Computed values

palmierite-type Ba3Nb2O8, scandium dopant on a niobium site (ScNb), 1-in-4 replacement
functional: r2SCAN+rVV10
total spin magnetic moment of the cell: 2 μB
largest on-site spin moment: 0.548 μB